According to r²SCAN+rVV10, H5O2F [C2] has a net spin moment of 0.00 Bohr magnetons per atom. At the DFT (PBEsol) level, YRu3Si2 [P6/mmm] shows a net spin moment of 0.00 Bohr magnetons per atom. According to r²SCAN+rVV10, zinc phosphorus triselenide [P-31c] has a net spin moment of 0.00 Bohr magnetons per atom. At the r2SCAN meta-GGA level, Sr2CeTa2N6 [I4/mmm] shows a net spin moment of 0.00 Bohr magnetons per atom. At the r2SCAN meta-GGA level, Li2ZnSi2 [I41/amd] shows a net spin moment of 0.00 Bohr magnetons per atom. At the r2SCAN meta-GGA level, LaRhSi2 [Cmcm] shows a net spin moment of 0.00 Bohr magnetons per atom. According to r2SCAN meta-GGA, 2H-niobium diselenide (remark: the magnetic order is undecided) has a net spin moment of 0.30 Bohr magnetons per atom. According to r²SCAN+rVV10, Si2H2Te [P21/m] has a net spin moment of 0.00 Bohr magnetons per atom. At the DFT (PBEsol) level, tsumoite (bismuth monotelluride) shows a net spin moment of 0.00 Bohr magnetons per atom. According to r2SCAN meta-GGA, LaMoCrB6 [Imm2] has a net spin moment of 0.00 Bohr magnetons per atom. According to r2SCAN meta-GGA, gamma′-TiCo3 has a net spin moment of 0.71 Bohr magnetons per atom. According to r2SCAN meta-GGA, PbCr2Se4 [P2/m] has a net spin moment of 0.86 Bohr magnetons per atom.